At the hybrid DFT (HSE06) level, SrAcO2I (I4mm) shows a calculated largest energy gap near the Fermi level of 4.404 eV and a calculated electronic gap between occupied and empty levels of 4.404 eV.